Simulation summary

MgTeMoO6 [P21212], sheet, 1 layer | DFT-HSE06 | calculated smallest direct gap: 4.491 eV | hole mass (harmonic mean over directions): 2.693 m_e
Rb2NaRhBr6, thin (10-10)-oriented layer, thickness t ≈ 13 Å (ordered-cell indices), K substitution at the outermost Rb sites | DFT-PBEsol | calculated smallest direct gap: 1.603 eV
ordered ZrS1.75Se0.25 [Cm], two-dimensional (2D) nanosheet, number of layers: 2 | r2SCAN+D3(BJ) | calculated smallest direct gap: 1.306 eV
RbAgO2 [C2/c] | HISS | calculated smallest direct gap: 4.026 eV